At the LAK on r2SCAN geometries level, the O atom (of those within 4 Å) whose 1s level changes most at an O vacancy (charge +2) in glassy InGaZnO4 (remark: such values missed their lab check; a learned potential made the glass; some sites include a lasting rearrangement of the glass) shows a mean ¹⁷O abs(C_Q), 11 sites bonded to 1 In, 1 Ga and 2 Zn of 2.40 MHz.

At the r²SCAN level, the O atom (of those within 4 Å) whose 1s level changes most at interstitial H (charge -1) in amorphous In-Ga oxide (In:Ga = 1:2) (remark: such values missed their lab check; a learned potential made the glass; some sites include a lasting rearrangement of the glass; most sites probably have a lower form) shows an average magnitude of C_Q = e²qQ/h for ¹⁷O across 32 sites of 4.34 MHz, an unsigned ¹⁷O QCC (C_Q), min. over 32 sites of 1.69 MHz, a largest absolute ¹⁷O NQCC (C_Q) of 32 oxygen sites of 6.35 MHz, a site-to-site variation in the absolute ¹⁷O quadrupole coupling constant C_Q (1σ, 32 sites) of 1.42 MHz, an average absolute quadrupolar coupling constant C_Q of O-17, 3 sites bonded to 3 Ga of 5.40 MHz and a mean magnitude of the ¹⁷O quadrupolar coupling constant C_Q over the 6 sites coordinated by 2 In and 1 Ga of 5.00 MHz.